First-principles data

crystal  symmetry  functional  offset of the lowest direct gap above the band gap computed with DD-r²SCANH [eV]
hexagonal BaHgSe  P6$_3$/mmc  DD-r²SCANH with spin-orbit coupling  0.00
orthorhombic Si$_2$(CN$_2$)N$_2$  Aea2  DD-r²SCANH  0.06
BiGaO3  Pcca  DD-r²SCANH with spin-orbit coupling  0.05
alpha-LiAlO$_2$  -  DD-r²SCANH  0.10